Ba<sub>4</sub>Sc<sub>3</sub>O<sub>10</sub> (barium scandium oxide) (I4/mmm)
functional: r²SCAN
theoretical energy band gap: 0.00 eV

rhabdophane-type neodymium phosphate
functional: HSE06
remark: 4f levels left out
theoretical energy band gap: 7.03 eV

CuCd2GaSe4 (I-42m)
functional: TASK
theoretical energy band gap: 1.13 eV

Sc-V-Ni-Sn compound ScVNi<sub>2</sub>Sn<sub>2</sub> (R3m)
functional: HSE06
theoretical energy band gap: 0.62 eV